r²SCAN gives PaPtGe (Imm2) a calculated density of 13.97 g cm⁻³, a ΔE vs. competing phases of -137 meV/atom, an atomization energy per atom of 6.27 eV atom⁻¹ and a DOS(E_F) of 0.43 per eV per atom. r²SCAN gives KSb2F11 (P-1, no. 2) an enthalpy of formation of -2.6 eV atom⁻¹. r²SCAN+rVV10 gives Ra3(O2)F4 (P21/c) a volume per atom of 20 Å³/atom. r²SCAN predicts that PtCuAl (P4/nmm, no. 129) has a calculated density of 11.39 g cm⁻³, an atomization energy per atom of 4.95 eV atom⁻¹ and a DOS(E_F) of 0.316 per eV per atom. r²SCAN gives KCo2F7 (P2_1/c, no. 14) a calculated density of 3.47 g cm⁻³, a ΔE vs. competing phases of 45 meV/atom and an atomization energy per atom of 3.99 eV atom⁻¹. r²SCAN+rVV10 predicts that MnSbS2Cl (Pnma, no. 62) has a spin polarisation of the current along its most favourable direction of 0.0 %, a maximal altermagnetic spin-splitting energy of 0.00 eV, an average altermagnetic (AM) splitting of opposite-spin bands of 0.000 eV and an energy of the lowest non-altermagnetic order relative to the lowest altermagnetic order of -19.8 meV per magnetic atom. optB86b-vdW gives PrOI (P4/nmm) a calculated density of 6.11 g cm⁻³ and a ΔE vs. competing phases of -149 meV/atom. r²SCAN gives Ba(CN)2 (Pnma) a calculated density of 3.31 g cm⁻³, a ΔE vs. competing phases of 298 meV/atom and an atomization energy per atom of 5.82 eV atom⁻¹. r²SCAN gives stannite CCdTS an enthalpy of formation of -0.5 eV atom⁻¹. vdW-DF3-opt2 gives beta-cupric pyrophosphate a mean Li half-cell voltage on discharge to 1.5 V of 3.25 V, a capacity for lithium uptake on discharge to 1.5 V of 467 mAh/g and a fraction of the capacity that full reduction of Cu could account for of 76 %. r²SCAN+U predicts that Cs2FeVBr6 (Fm-3m, no. 225) has a total magnetic moment per atom of 0.7 μB per atom. HSE06 gives RbCuO2 (Cmcm, no. 63) a computed energy band gap of 3.0 eV.